{"formula": "WO((CH3)3CN) on W(110)", "xc": "rev-vdW-DF2", "internal W-O bond length of the adsorbate [angstrom]": 1.93}